Crystal; Space group; System; Theory; Remark; Result
monoclinic As2Se3; -; interstitial silver atom (Ag_i), growth conditions chosen to minimise the dopant's formation energy, Ag chemical potential -0.11 eV referenced to the element; r2SCAN+rVV10 with HSE06 band edges; "a lower state may be missing; the defect may not keep this charge in a larger cell; not checked against measurements"; formation energy with Fermi level at valence band top (charge +3) 0.19 eV
α-AlF3; R-3c; bromine-on-fluorine substitution (BrF), dopant-favourable growth limit, (Δμ_Br, Δμ_F) = (-1.67, -5.17) eV with respect to the elements; r2SCAN with HSE06 band edges; "an unsure finite-size correction; not checked against measurements"; "formation energy with Fermi level at valence band top (charge +4) -2.58 eV; formation energy with Fermi level at valence band top (charge +3) -3.14 eV; formation energy with Fermi level at valence band top (charge +2) -2.82 eV"
CdTe; -; silver-on-cadmium substitution (AgCd), dopant-favourable growth limit, (Δμ_Ag, Δμ_Cd) = (-0.12, -1.03) eV with respect to the elements; r2SCAN+rVV10 with HSE06 band edges; not checked against measurements; "formation energy with Fermi level at valence band top (charge 0) 0.94 eV; formation energy with Fermi level at valence band top (charge -1) 1.12 eV; formation energy with Fermi level in mid gap 0.33 eV"
alpha-Si3N4; P31c; Sn on Si's site, on the 6c site with 4 N neighbours at a mean 1.74 Å, in the growth that favours it most, with chemical potentials relative to the elements of 0 eV for Sn and -1.6 eV for Si; r2SCAN with HSE06 band edges; "not converged with the cell's size; an unsure finite-size correction; not checked against measurements"; "formation energy with Fermi level at valence band top (charge -3) 18.46 eV; formation energy with Fermi level at valence band top (charge -4) 24.22 eV"
α-BeO; -; interstitial silver atom (Ag_i), growth conditions chosen to minimise the dopant's formation energy, Ag chemical potential 0 eV referenced to the element; r2SCAN with HSE06 band edges; "a lower state may be missing; not checked against measurements"; "formation energy with Fermi level at valence band top (charge +1) 6.26 eV; formation energy with Fermi level in mid gap 11.04 eV"
InAl3P4; P-43m; sodium-on-aluminum substitution (NaAl), ordered structure, atoms exchanged with the bulk elements; HSE; not checked against measurements; formation energy with Fermi level at valence band top (charge -2) 5.52 eV
BiSbTe3; P2/m; zirconium-on-antimony substitution (ZrSb), ordered alloy, at the chemical-potential limit that minimizes the defect formation energy, μ_Zr = -2.74 eV and μ_Sb = 0 eV referenced to the elements; r2SCAN+rVV10 with HSE06 band edges; "an unsure finite-size correction; not checked against measurements"; "formation energy with Fermi level at valence band top (charge +1) 0.19 eV; formation energy with Fermi level in mid gap 0.49 eV"